When an In atom (bonded to 5 O; 3.97 Å from the defect) at an O vacancy holding two H (charge 0; as two H on metals; the missing O was bonded to 2 In and 2 Zn; nearest metals Zn at 1.8 Å, Zn at 2.0 Å, In at 2.2 Å, Ga at 3.4 Å and Ga at 3.5 Å) in amorphous InGaZnO4 quenched at 270 K/ps is calculated with DFT (r2SCAN) (remark: not checked against measurements; a learned potential made the glass; includes a lasting rearrangement of the glass; with the core hole its sign may differ), the initial-state indium 1s core-electron binding energy minus its mean value in the film without defects is 0.14 eV and the initial-state In 1s core-level binding energy shift relative to the same atom in the defect-free structure is -0.11 eV.